transition-state theory on rev-vdW-DF2//r2SCAN+rVV10 predicts that the reaction La-O-H* + SiCl4 → La-O-SiCl3* + HCl (next cycle's ligand exchange; following O-H* + LaCp3 → O-La(C5H5)2* + CpH and then O-La(C5H5)2* + H2O → O-La(C5H5)(OH)* + CpH and then O-La(C5H5)(OH)* + H2O → O-La(OH)2* + CpH; the grafted La is bonded to two O and two OH of the surface) on α-cristobalite SiO₂(101) with a single-silanol density of 4.9 nm⁻² (calculated in a cell of 1.63 square nanometers) (remark: r2SCAN+rVV10 missed its lab check on barriers; a lower path may exist; the starting surface has a lower form) has a log10(k/s⁻¹) for barrier crossing from an intermediate at 100 °C of 7.2, a log10(k/s⁻¹) for barrier crossing from an intermediate at 200 °C of 8.4, a log10(k/s⁻¹) for barrier crossing from an intermediate at 300 °C of 9.2 and a log10(k/s⁻¹) for barrier crossing from an intermediate at 400 °C of 9.8.